Simulation summary

| Crystal | Symmetry | Theory | Result |
|---|---|---|---|
| triclinic ordered KSbS0.5Se1.5 | P1 | r²SCAN | mean electron mass 0.43 electron masses |
| tetragonal BaY2ZnSe5 | I4/mcm | HISS | computed band gap 1.74 eV |